First-principles data

Formula  System  Functional  Remark  Ground-state q_Bader(Al) [e]  QTAIM charge of Al in the presence of the core hole, including the hole's charge [e]  Change in adsorbate Bader electron population from the ground state to the core-hole state (overestimates electron transfer)
GaN(0001) surface with 3/4 of the topmost Ga atoms terminated by OH and the remaining 1/4 by H2O  Al atom (in C2H6Al; bonded to 2 C, and to 2 O of the surface) of the adsorbed product of the step O-H* + AlMe3 → O-AlMe2* + CH4, θ = 0.95 nm⁻²  r2SCAN on r2SCAN+rVV10 geometries  the slab has an unscreened polarization field; the surface is metastable, as it has a lower form; the product may have lower forms  2.37  2.56  0.26